- rutile vanadium dioxide(101) (P42/mnm, no. 136), 11.9 Å thick layer: MACE-MPA-0 (machine-learned potential) surface formation energy 0.94 J/m^2
- In2BSb3(100) (I-4m2, no. 119), 6.4 Å thick layer: HSE06 (remark: doubtful: it includes the strain energy of another functional's geometry) surface formation energy 0.45 J/m^2
- Ir4Ru(110) (I4/m, no. 87), 17.1 Å thick layer: HSE06 (remark: doubtful: it includes the strain energy of another functional's geometry) surface formation energy 3.66 J/m^2
- AlAuTa2(100) (I4/mmm, no. 139), 3.9 Å thick layer: HSE06 (remark: doubtful: it includes the strain energy of another functional's geometry) surface formation energy 2.23 J/m^2
- Ba8Sr6Ir (R-3), (11-20) surface, 11.4 Å film: PET-OMAD-S (machine-learned potential) surface formation energy 0.25 J/m^2
- Cs2MgBr4 (I4/mmm), (100) surface, 10.7 Å film: PET-MAD-S 1.6 (machine-learned potential) surface formation energy 0.19 J/m^2
- Al2AgMgSr(010) (Imm2, no. 44), 9.0 Å thick layer: r²SCAN surface formation energy 0.91 J/m^2
- SnZnCoRh(110) (F-43m, no. 216), 8.6 Å thick layer: LDA (remark: doubtful: it includes the strain energy of another functional's geometry) surface formation energy 1.58 J/m^2
- InNi3(311) (Pm-3m, no. 221), 5.6 Å thick layer: GGA-PBEsol surface formation energy 1.95 J/m^2
- Zn2CuRu(110) (Fm-3m, no. 225), 4.2 Å thick layer: GGA-PBEsol surface formation energy 1.59 J/m^2
- KSrSb (P63/mmc), (10-10) surface, 10.0 Å film: LDA (remark: doubtful: it includes the strain energy of another functional's geometry) surface formation energy 0.92 J/m^2
- L12 Cu3Ag(111) (Pm-3m, no. 221), 4.3 Å thick layer: r²SCAN surface formation energy 1.26 J/m^2